1. Ga2Ti9Zn in P4/mmm: r²SCAN d ln μ/d ln V of the magnetic moment μ 4.09, inverse volume compressibility 111 GPa
2. CoGeRh4Zn2 in P4/mmm: r²SCAN d ln μ/d ln V of the magnetic moment μ 0.36, inverse volume compressibility 210 GPa
3. Al8LaMn4 in I4/mmm: r²SCAN d ln μ/d ln V of the magnetic moment μ 1.25, inverse volume compressibility 87.5 GPa
4. LaFeSn in P4/nmm: r²SCAN d ln μ/d ln V of the magnetic moment μ 0.40, inverse volume compressibility 60.9 GPa
5. MoTi3V in P21/m: r²SCAN d ln μ/d ln V of the magnetic moment μ 3.07, inverse volume compressibility 127 GPa
6. IrNi2Pt2 in R-3m: r²SCAN d ln μ/d ln V of the magnetic moment μ 0.64, inverse volume compressibility 257 GPa
7. Ti2CoPt in P2/m: r²SCAN d ln μ/d ln V of the magnetic moment μ 2.91, inverse volume compressibility 169 GPa
8. Ba3Ir in P63/mcm: r2SCAN+rVV10 d ln μ/d ln V of the magnetic moment μ -5.55, inverse volume compressibility 9.4 GPa
9. Co2Fe3O24P6Ti in R3: r2SCAN+U d ln μ/d ln V of the magnetic moment μ -0.24, inverse volume compressibility 126 GPa
10. S4Ta2Ti in C2/m: r²SCAN d ln μ/d ln V of the magnetic moment μ 1.36, inverse volume compressibility 109 GPa
11. AsCrO6Ti in P-31c: r2SCAN+U d ln μ/d ln V of the magnetic moment μ 0.25, inverse volume compressibility 205 GPa
12. quadruple perovskite Cu3Mn4O12Sm in Im-3: r2SCAN+U (remark: 4f moments left out) d ln μ/d ln V of the magnetic moment μ 0.76, inverse volume compressibility 218 GPa
13. Ge2Ni9Sc in P4/mmm: r²SCAN d ln μ/d ln V of the magnetic moment μ 1.96, inverse volume compressibility 194 GPa
14. CuMn3O8 in R-3m: r2SCAN+U d ln μ/d ln V of the magnetic moment μ 0.54, inverse volume compressibility 102 GPa
15. Ge2MnSc2 in C2/m: r²SCAN d ln μ/d ln V of the magnetic moment μ 0.78, inverse volume compressibility 93.7 GPa
16. Ag3CoSc4 in P4/mmm: r²SCAN d ln μ/d ln V of the magnetic moment μ 1.32, inverse volume compressibility 90.7 GPa
17. AuNb2Ti5 in I4/mmm: r²SCAN d ln μ/d ln V of the magnetic moment μ 3.21, inverse volume compressibility 135 GPa
18. CaFeP2Rh in I-4m2: r²SCAN d ln μ/d ln V of the magnetic moment μ 1.09, inverse volume compressibility 88.4 GPa
19. BiCaSc in I4/mmm: r2SCAN+rVV10 d ln μ/d ln V of the magnetic moment μ 0.23, inverse volume compressibility 48.8 GPa
20. Fe4CoAl2 in R-3m: r²SCAN d ln μ/d ln V of the magnetic moment μ 0.81, inverse volume compressibility 157 GPa
21. CeZn2 in Imma: r²SCAN d ln μ/d ln V of the magnetic moment μ 0.64, inverse volume compressibility 49.0 GPa
22. IrMn3 in P4/mmm: r²SCAN d ln μ/d ln V of the magnetic moment μ 0.66, inverse volume compressibility 127 GPa
23. MnTa4S8 in P63/mmc: r²SCAN d ln μ/d ln V of the magnetic moment μ 0.56, inverse volume compressibility 63.1 GPa
24. GeMnV6 in Pm-3: r²SCAN d ln μ/d ln V of the magnetic moment μ 4.13, inverse volume compressibility 166 GPa
25. AlLa6Sn in P4/mmm: r²SCAN d ln μ/d ln V of the magnetic moment μ 10.4, inverse volume compressibility 41.7 GPa
26. Ba4MnO12Sb3 in Im-3m: r2SCAN+U d ln μ/d ln V of the magnetic moment μ 0.07, inverse volume compressibility 137 GPa
27. Al3CoHf2 in P63/mmc: r²SCAN d ln μ/d ln V of the magnetic moment μ 0.91, inverse volume compressibility 137 GPa
28. CaCu5-type Fe5Y in P6/mmm: r²SCAN d ln μ/d ln V of the magnetic moment μ 0.68, inverse volume compressibility 118 GPa
29. GeScSm in I4/mmm: r²SCAN (remark: 4f moments left out) d ln μ/d ln V of the magnetic moment μ 0.13, inverse volume compressibility 73.6 GPa
30. Fe2GaIr in P4/mmm: r²SCAN d ln μ/d ln V of the magnetic moment μ 0.39, inverse volume compressibility 204 GPa
31. AgPd8Pt2 in C2/m: r²SCAN d ln μ/d ln V of the magnetic moment μ 3.46, inverse volume compressibility 185 GPa
32. GeTe2Ti6 in P-62m: r²SCAN d ln μ/d ln V of the magnetic moment μ 1.86, inverse volume compressibility 118 GPa